Cl on an interfacial Si site (coincidence interface, Si-terminated CoSi2(111) / N-terminated WC-type TaN(0001)), Γ = 1/0.86 atoms/nm², 7:12 interface supercell, twisted by 10.9°, TaN lattice strained -2.2% and -2.2%
functional: r²SCAN
remark: not checked against measurements; an idealized interface, with no sites tried inside the TaN; a lower structure may exist; the clean interface may be only metastable; the conductor would break within itself first; the fracture surfaces are metastable
free-surface segregation energy from a substitutional site in bulk CoSi2 (negative if bound) (solute on the CoSi2 fracture surface): -3.62 eV